DFT results

r2SCAN+rVV10//rev-vdW-DF2 gives the surface reaction CCHCHCHC_ads → CCHCHCC_ads + H_ads on single-crystal Ir(211) (remark: not checked against measurements) a reaction energy (each species adsorbed separately) of -0.20 eV. r2SCAN+rVV10 gives the reaction Si-O + HF → Si-F + H-O of one molecule with one Si-O bond in low-density a-SiO2 (at one 1.61 Å bond picked for a low transition state, with the attacked Si bonded to 4 O, and the leaving O to 2 Si at an angle of 125° to the bond) (remark: this method missed its lab check on reaction energies; the glass is a bond-switching model) a reaction energy (from the free gas and the empty glass, negative if favourable) of -0.44 eV. rev-vdW-DF2 gives the reaction Ru(C6H6)(chd)* → Ru(cyclo[CCHCHCHCHCH])(chd)* + H* on Ru(0001) precovered with 1.3 C6H6 per nm² (1.59 nm² cell, chd: 1,3-cyclohexadiene) (remark: this method puts whole depositions too far uphill) a reaction energy (each species adsorbed separately) of -2.45 eV. optB88-vdW//rev-vdW-DF2 predicts that the reaction SiClOCH(CH2N(CH3)2)(CH3)* → dmap* + SiCl* on Ni/Si-terminated NiSi(111) (dmap: 1-dimethylamino-2-propoxide) (remark: not checked against measurements) has a reaction energy (each species adsorbed separately) of -0.45 eV. RPBE//rev-vdW-DF2 gives the reaction Ti(NH3)Br3* → Ti(NH2)Br3* + H* on N/Ti-terminated TiN(100) (remark: this method puts whole depositions too far uphill) a reaction energy (each species adsorbed separately) of -0.52 eV. RPBE//rev-vdW-DF2 predicts that the reaction Ni(cyclo[C(CHCH3)CHCHCHCH])* → Ni* + cyclo[C(CHCH3)CHCHCHCH]* on Ni(111) (remark: this method puts whole depositions too far uphill) has a reaction energy (each species adsorbed separately) of -0.04 eV. RPBE//rev-vdW-DF2 gives the reaction Al(C2H5)3* + ScBr3* → Al(C2H5)3Br* + ScBr2* on the Al/Sc-terminated Al3Sc(111) surface (remark: this method puts whole depositions too far uphill) a reaction energy (each species adsorbed separately) of 0.85 eV. r2SCAN+rVV10//rev-vdW-DF2 gives the reaction CH3* → CH2* + H* on Al-terminated RuAl(100) (remark: not checked against measurements) a reaction energy (each species adsorbed separately) of 1.02 eV. RPBE//rev-vdW-DF2 predicts that decomposition of adsorbed W(CH3)2(CH) to adsorbed W(CH3)2 and adsorbed CH on the W(110) surface (remark: this method puts whole depositions too far uphill) has a reaction energy (each species adsorbed separately) of -0.39 eV. RPBE//rev-vdW-DF2 predicts that the reaction Mo((CH3)3CNH)((CH3)3CN)(NH)* → Mo((CH3)3CNH2)((CH3)3CN)N* on Mo/N-terminated β-Mo2N(001) (remark: this method puts whole depositions too far uphill) has a reaction energy (each species adsorbed separately) of 0.36 eV. RPBE//rev-vdW-DF2 gives the reaction Co(Cp)* → Co(cyclo[CCHCHCHCH])* + H* on Co/Si-terminated CoSi(100) precovered with 13.7 Si per nm² (1.17 nm² cell) (remark: this method puts whole depositions too far uphill; the surface itself rearranges; the layer rearranges into a higher form than its reference, and a lower one may exist) a reaction energy (each species adsorbed separately) of -0.03 eV. RPBE//rev-vdW-DF2 gives decomposition of adsorbed SiH3SiH2 to adsorbed SiH3 and adsorbed SiH2 on the Mo(321) surface (remark: not checked against measurements; an adsorbate has partly split) a reaction energy (each species adsorbed separately) of -1.10 eV. r2SCAN+rVV10//rev-vdW-DF2 predicts that cleavage of fluorine from surface-bound CF3CCHC(CF3)O, with CF3CCHC(CF2)O and F both staying adsorbed, on θ-CuAl2(001) terminated by aluminum (remark: not checked against measurements; the surface itself rearranges) has a reaction energy (each species adsorbed separately) of -1.88 eV. r2SCAN+rVV10//rev-vdW-DF2 predicts that the reaction MoCl5* + H* → MoCl4* + HCl* on Si-terminated hexagonal MoSi2(10-11) (remark: this method puts whole depositions too far uphill; the surface itself rearranges) has a reaction energy (each species adsorbed separately) of 1.25 eV. rev-vdW-DF2 on r2SCAN+rVV10 geometries gives the reaction C=C + H2O → C(OH)-CH of one molecule with one C=C bond in a-C:H (36 at.% H, C96H54) (at one 1.34 Å bond picked as typical, with the attacked C bonded to 1 H and 2 C, and the double bond's other C to 1 H and 2 C at angles of 119° and 121° to the bond) (remark: the same calculation in r2SCAN+rVV10 missed its lab check on reaction energies; the glass is a bond-switching model) a reaction energy (from the free gas and the empty glass, negative if favourable) of 0.45 eV. r2SCAN+rVV10//rev-vdW-DF2 predicts that AlCl2(ads) → AlCl(ads) + Cl(ads) on RhAl(110) with mixed Al/Rh termination (remark: this method puts whole depositions too far uphill) has a reaction energy (each species adsorbed separately) of -0.19 eV. r2SCAN+rVV10 gives the reaction O-H* + HfCl4 → O-HfCl3* + HCl at a full inhibitor layer of bis(dimethylamino)dimethylsilane (bound by SiMe2(NMe2)2 + H* → SiC4H12N* + C2H7N; 2.0 per nm²), less one molecule per cell, on OH- and NH-terminated β-Si3N4(0001) (6.0 OH/nm², 6.0 NH/nm²) (1.50 nm² cell) (remark: not checked against measurements; the slab has a lower form) a reaction energy (from the separated reactants to the separated products) of -0.17 eV. optB88-vdW//rev-vdW-DF2 predicts that the fragmentation of adsorbed SiHN(CH3)2 into N(CH3)2 and SiH adspecies on Si-terminated t-WSi2(112) (remark: not checked against measurements; the surface itself rearranges) has a reaction energy (each species adsorbed separately) of -0.14 eV. r2SCAN+rVV10 predicts that the reaction SiCl2(g) → SiCl2* (addition to dangling bonds; the Si atom bridges the two sites) at neighbouring atoms of two dimers in one row (bare Ge and bare Ge) on clean Si(001)-(2×1) surface (2.36 nm² cell) (remark: not checked against measurements; a state with two lone dangling bonds may have a lower, spin-polarized form) has a reaction energy (from the separated reactants to the product) of -2.39 eV. RPBE//rev-vdW-DF2 gives the elementary step *AlH(Me-amd) → *AlH + *Me-amd on Cu(111) (Me-amd: N,N'-dimethylacetamidinate) (remark: this method puts whole depositions too far uphill) a reaction energy (each species adsorbed separately) of 1.56 eV. rev-vdW-DF2//r2SCAN+rVV10 gives the reaction Ta(NMe2)5 → C10H29N5Ta* + H* (by C-H scission; Ta(NMe2)5 = pentakis(dimethylamido)tantalum) on Co (0001), bare (0.84 nm² cell) (remark: not checked against measurements) a reaction energy (from the separated reactants to the adsorbed products, with the surface annealed) of -1.42 eV. HSE06-D3(BJ)//r2SCAN+rVV10 gives the reaction MoCl5 → MoCl5* (between the inhibitors) at a full inhibitor layer of bis(dimethylamino)dimethylsilane (bound by SiMe2(NMe2)2 + H* → SiC4H12N* + C2H7N; 1.8 per nm²) on amorphous Al2O3 with 7.2 OH per nm² (1.11 nm² cell) (remark: not checked against measurements; one patch of a glass that a learned potential made; the slab has a lower form) a reaction energy (from the separated reactants to the adsorbed products) of -2.13 eV. optB88-vdW//rev-vdW-DF2 gives the elementary step SiH3OCH(CH3)2* → SiH2OCH(CH3)2* + H* over the silicon-terminated (021) facet of C49-phase TiSi2 (axis convention a < c < b) (remark: not checked against measurements) a reaction energy (each species adsorbed separately) of -0.88 eV. r2SCAN+rVV10//rev-vdW-DF2 predicts that the reaction Ru(tmm)(CO)3* → Ru(tmm)(CO)2* + CO* on Ru/Si-terminated CsCl-type RuSi(110) (tmm: trimethylenemethane) (remark: this method puts whole depositions too far uphill) has a reaction energy (each species adsorbed separately) of -2.47 eV.